First-principles data

With r2SCAN, we obtain for FeLaO3 (Pm-3m) a net magnetic moment μ of 0.9 μB/atom. Measurements on FeLaO3 (orthorhombic perovskite, Pnma) find a saturation moment per atom of 0.0088 μB (single crystal, in a saturating field, weak ferromagnetic moment of canted antiferromagnet, bulk). With r2SCAN, we obtain for Ag2CuInS4 (Ama2) a mean atomic volume of 22 Å³/atom. With LAK, we obtain for HfSe6Zr (Pm) a calculated minimum direct band gap of 1.089 eV. Calculations on Co2Ni2Cu3 (Imm2) (at 8 GPa) with HISS yield a net magnetic moment μ of 0.8 μB/atom. With B3PW91, we obtain for moissanite-6H (CSi) an E_onset (α = 10 μm⁻¹) of 5.888 eV, an optical reflectivity at a wavelength of 589 nm of 18.26 %, an optical constant n at 589 nm of 2.492, a k (589 nm) of 0.000, an optical constant n at 193 nm of 3.501 and a k (193 nm) of 0.283. As measured, it has a refractive index of 2.67 (α, 6H). With LDA, we obtain for GaMnMo4Se8 (F-43m) a near-Fermi-level density of states (DOS, window half-width ≈ 0.4 eV) of 0.488 states/eV per atom, a DOS spin polarization near E_F of -66.40 % and a largest on-site spin moment of 2.573 μB. With MACE-MPA-0 (machine-learned potential), we obtain for AgMnI4 (C2) (remark: not the ground state) a mean atomic volume of 42 Å³/atom. With PET-OMat-S (machine-learned potential), we obtain for Al6CoCu2Ru (P3m1) a bulk modulus B of 122 GPa. Calculations on MgMnSi (P4/nmm) with r2SCAN yield a near-Fermi-level density of states (DOS, window half-width ≈ 0.2 eV) of 0.516 states/eV per atom, a DOS spin polarization near E_F of -22.78 %, a G_VRH of 57.02 GPa, a Hill-averaged Young's modulus of 136.9 GPa, a c11 of 142.6 GPa and a c12 of 39.10 GPa. Calculations on MnNi5Zn6 (Immm) with rMS-RPBEl (remark: doubtful: it includes the strain energy of another functional's geometry) yield a heat of formation of -0.2 eV per atom. Calculations on Co2Cu2Ti3 (I4/mmm) (at 3 GPa) with SevenNet-l3i5 (machine-learned potential) yield a mean atomic volume of 13 Å³/atom. With HSE06, we obtain for La2Ni4Sb2CN (C2/m) (-1.5% uniaxial strain along [010]) a near-Fermi-level density of states (DOS, window half-width ≈ 0.2 eV) of 0.402 states/eV per atom, a strain energy of 1.416 meV per atom and a uniaxial normal stress (compression negative) of -1.782 GPa. Calculations on Cl2HgSSb2Se (Cm) with HSE06 yield a lattice parameter along the a axis of 15.22 Å, a unit-cell edge length b of 3.922 Å, a lattice parameter c of 7.687 Å, a density ρ of 4.771 g/cm^3, a mean NN distance of 2.742 Å and a β (conventional cell) of 108.3 °. With DD-r²SCANH, we obtain for C12H9NOS2 (P21/c) (at 2 GPa) a calculated minimum direct band gap of 4.144 eV. With optB88-vdW, we obtain for Ni3PtSi4 (Cmc21) a calculated band-gap energy of 0.0 eV. With PET-MAD-S 1.6 (machine-learned potential), we obtain for GaTlF6 (R-3) a bulk modulus B of 34 GPa. With r²SCAN+D3(BJ), we obtain for Hf4S4Se3Te (P3m1) a mean atomic volume of 24 Å³/atom. With HSEsol, we obtain for 6R-Se2Ta (R3m) ((0001) biaxial strain, ε = -1%) a near-Fermi-level density of states (DOS, window half-width ≈ 0.2 eV) of 0.482 states/eV per atom. With r2SCAN, we obtain for Au5Ta (P-62m) a mean atomic volume of 17 Å³/atom. With PET-OMat-S (machine-learned potential), we obtain for Ir3V2Zn (P4/mmm) a bulk modulus B of 224 GPa. Calculations on C2NbZr (P-3m1) with PBEsol yield a mean atomic volume of 12 Å³/atom. Calculations on Cu3Au-type Ni3Pt ((111) biaxial strain, ε = +2%) with MEAM (force field) yield a strain energy of 10.64 meV per atom and an average in-plane stress (tensile positive) of 6.750 GPa. With rev-vdW-DF2, we obtain for Hf3PtSe8 (P-1) (chemically ordered, C2/m) a lattice parameter along the a axis of 3.745 Å, a unit-cell edge length b of 7.218 Å, a lattice parameter c of 11.36 Å, a density ρ of 7.784 g/cm^3 and a mean NN distance of 2.623 Å. With HLE16, we obtain for corundum-type In2O3 (under +2.25% shear between [1-100] and [11-20]) an electron band mass of 0.23 m_0. When unstrained In2O3 (Ia-3) is measured, the electron mass is 0.3 m_e (crystalline). With r2SCAN, we obtain for CaSc2Te4 (I422) a heat of formation of -1.3 eV per atom. With PBEsol, we obtain for Hf5Se4 (I4/m) (keeping the Ti5Se4 lattice) a near-Fermi-level density of states (DOS, window half-width ≈ 0.2 eV) of 0.454 states/eV per atom. With PET-MAD-S 1.6 (machine-learned potential), we obtain for Ag3Ca4Rh (R-3m) (remark: without LO-TO splitting) a top zone-centre optical mode of 209 cm-1. With r2SCAN, we obtain for FeC4N6 (P42/mnm) a mean atomic volume of 14 Å³/atom. Calculations on Nb2Ga (I4/mmm) with TPSS (remark: doubtful: it includes the strain energy of another functional's geometry) yield a heat of formation of -0.2 eV per atom. Calculations on Gd3NSn (Pm-3m) with MACE-MPA-0 (machine-learned potential) yield a G_VRH of 49.98 GPa, a Hill-averaged Young's modulus of 125.9 GPa, a c11 of 151.6 GPa, a c12 of 55.01 GPa, a c44 of 51.14 GPa and a Poisson's ratio from the Hill-averaged bulk and shear moduli of 0.259. Calculations on As3PSi4Ta2V2 (I4mm) with PBEsol yield a bulk modulus B of 171 GPa. With PBEsol, we obtain for Al2Co4CrMn (P4/mmm) a mean atomic volume of 11 Å³/atom.